[rev-vdW-DF2] unmodified nickel (111), ordered monolayer of the phosphonic acid C10H6F17O3P (R-PO(OH)2 → RPO3H* + ½ H2, R = 1H,1H,2H,2H-perfluorodecyl), coverage 3.21 molecules nm⁻², 1 per surface cell: tail gauche bond count = 0 per cell, avg. no. of bonds to substrate = 2 per molecule, bond length ⟨r(O_mol–Ni_surf)⟩ = 1.97 Å
[rev-vdW-DF2] unmodified cobalt (0001), ordered monolayer of the thiol C18H38S (R-SH → RS* + ½ H2, R = octadecyl), coverage 5.44 molecules nm⁻², 2 per surface cell: tail gauche bond count = 0 per cell, avg. no. of bonds to substrate = 2.5 per molecule, bond length ⟨r(S_mol–Co_surf)⟩ = 2.25 Å
[rev-vdW-DF2] hydroxylated α-Al₂O₃(0001) surface with 15.3 bridging OH groups per nm², ordered monolayer of the aminosilane C10H16F9NSi (O-H* + R-SiMe2(NMe2) → O-SiMe2R* + HNMe2, R = 1H,1H,2H,2H-perfluorohexyl), coverage 3.41 molecules nm⁻², 2 per surface cell: tail gauche bond count = 0 per cell, avg. no. of bonds to substrate = 1 per molecule, bond length ⟨r(Si_mol–O_surf)⟩ = 1.67 Å
[rev-vdW-DF2] bare rutile SnO2(110), ordered monolayer of the carboxylic acid C9H18O2 (R-COOH → RCOO* + H*, R = octyl, H* on a surface anion), 2.33 molecules per nm², 1 per cell (remark: sensitive to the slab's thickness): tail gauche bond count = 0 per cell, avg. no. of bonds to substrate = 2 per molecule, bond length ⟨r(O_mol–Sn_surf)⟩ = 2.17 Å
[rev-vdW-DF2] unmodified molybdenum (110), ordered monolayer of the carboxylic acid C7H5F9O2 (R-COOH → RCOO* + ½ H2, R = 1H,1H,2H,2H-perfluorohexyl), coverage 3.58 molecules nm⁻², 1 per surface cell (remark: a carboxylate has bent over, and binds through its carbon too): tail gauche bond count = 0 per cell, avg. no. of bonds to substrate = 8 per molecule, bond length ⟨r(O_mol–Mo_surf)⟩ = 2.21 Å, bond length ⟨r(C_mol–Mo_surf)⟩ = 2.49 Å
[rev-vdW-DF2] unmodified TiN (100) surface, ordered monolayer of the carboxylic acid C13H23F3O2 (R-COOH → RCOO* + ½ H2, R = 12,12,12-trifluorododecyl), coverage 3.74 molecules nm⁻², 1 per surface cell: tail gauche bond count = 0 per cell, avg. no. of bonds to substrate = 2 per molecule, bond length ⟨r(O_mol–Ti_surf)⟩ = 2.08 Å
[rev-vdW-DF2] bare m-ZrO₂(001) surface, ordered monolayer of the alcohol C12H26O (R-OH → RO* + H*, R = dodecyl, H* on a surface anion), coverage 2.48 molecules nm⁻², 2 per surface cell (remark: includes a rearrangement of the surface): tail gauche bond count = 0 per cell, avg. no. of bonds to substrate = 1.5 per molecule, bond length ⟨r(O_mol–Zr_surf)⟩ = 2.10 Å
[rev-vdW-DF2] unmodified RuO₂ (110) surface, ordered monolayer of the thiol C18H38S (R-SH → RS* + H*, R = octadecyl, H* on a surface anion), coverage 5.1 molecules nm⁻², 2 per surface cell (remark: r2SCAN+rVV10's magnetism here may be an artefact; without spin, though the layer may be magnetic): tail gauche bond count = 0 per cell, avg. no. of bonds to substrate = 1 per molecule, bond length ⟨r(S_mol–Ru_surf)⟩ = 2.32 Å